Calculated properties

r2SCAN+rVV10 gives Hg8Cd3OsTe8S4 [Cm] a density of 7.48 g/cm³, an energy above competing phases of 174 meV/atom, a cohesive energy of 2.28 eV/atom and a states at Fermi level of 0.02 per eV per atom. r2SCAN gives Gd2SbO2 [I4/mmm] a largest atomic moment of 6.84 μB, a magnetisation of 0.00 T, a size of the spin polarisation at Fermi level of 0.00 % and a lead of parallel spins over the best other order of -8 meV per magnetic atom. r2SCAN+rVV10 gives Au(SeO3)Cl [P-1] a magnetic moment of 0.00 μB per atom. r2SCAN+rVV10 predicts that InAl2N3 [Cmc21] has a shear modulus of 103 GPa and a Young's modulus of 261 GPa. HSE06+D3 predicts that AgAl3As2Se2 [P-4m2] has a volume of 22.9 Å³ per atom. HSE06 predicts that CdSnSbP [Cc] has a theoretical band gap of 0.54 eV. r2SCAN+U predicts that Li4Mo3O8 [C2] has a bulk modulus of 76 GPa. HSE06 gives LiGe3AsTe5 [Cm] a theoretical least direct gap of 0.61 eV and a theoretical band gap with spin-orbit coupling of 0.38 eV. r2SCAN, against HSE06's band edges predicts that a copper interstitial defect in ordered Mg0.5Zn0.5S [P-4m2] has a defect's donor level, below the conduction-band bottom of 0.14 eV and a defect's deepest level, from the nearer band edge of 0.14 eV. a hydrogen-like model (on r2SCAN+rVV10's band mass) gives germanium incorporated on the antimony sublattice in ordered In0.75Ga0.25Sb [I-42m] (remark: a hydrogen-like estimate) a defect's acceptor level by DD-RSH-CAM, above the valence-band top of 0.02 eV and a defect's deepest level by DD-RSH-CAM, from the nearer band edge of 0.02 eV. r2SCAN predicts that a fluorine interstitial defect in MgHf3N [Cmcm] has a binding energy of one added F atom of 3.87 eV, a volume that one added F atom takes up of 4.6 Å³ and a change of the cell's net moment with one F atom added of 0.00 μB. the study of doping limits (r2SCAN+rVV10, against HSE06's band edges) gives ordered Mg0.125Cd0.875Te [F-43m] a n-type doping limit below the conduction-band bottom of -0.17 eV, a p-type doping limit above the valence-band top of -0.04 eV and a lower doping limit of -0.17 eV. r2SCAN gives CaAl2Si2 [P-3m1] a magnetic moment of 0.00 μB per atom. HSE06 predicts that GaBF4 [I-42m] has a theoretical band gap of 5.95 eV. r2SCAN predicts that RaGd2O4 [Pnma] has a magnetic moment of 0.00 μB per atom. r2SCAN gives LuHg5 [Cmmm] a volume of 23.2 Å³ per atom. r2SCAN+rVV10 predicts that a (100)-oriented TlHP2O7 surface [P21/c] (remark: perhaps lowered by a distortion) has a surface energy of 0.70 J/m². r2SCAN gives rubidium stannate (Rb2SnO3) [Cmcm] a magnetic moment of 0.00 μB per atom. HSE06 gives IrP3O9 [P-1] a theoretical least direct gap of 4.34 eV, a density of 3.81 g/cm³ and an energy above competing phases of -68 meV/atom. BEEF-vdW, on RPBE's structures predicts that the (130) surface of Sc3ZnO [Cmcm] (slab: large) has an adsorption energy of H by BEEF-vdW of -1.15 eV. r2SCAN+rVV10 predicts that a (001)-oriented Cu2HgSiTe3S surface [Cm] has a surface energy of 0.44 J/m². r2SCAN predicts that La8InBi5 [I-4] has a bulk modulus of 49 GPa. band alignment in G0W0 (on r2SCAN's bands) gives a (110)-oriented ordered BeSn0.5Ge0.5P2 surface [I-4] (remark: about 0.6 eV less on a face of like energy) an electron affinity by G0W0 at the most stable face of 4.34 eV. HSE06 gives Ga2AlAsSe3 [Cm] a theoretical least direct gap of 1.78 eV and a theoretical band gap with spin-orbit coupling of 1.60 eV.